## orthorhombic GaI3 (I222)
r²SCAN+D4 results
density: 4.44 g/cc
energy relative to the most stable decomposition products: 15 meV per atom
observed: GaI3 (phase not stated): density 4.5 g/cm³

## tetragonal FeK2O4Si (I-4)
r²SCAN+U results
remark: the magnetic order is undecided
magnetic moment per atom: 0.00 μB/atom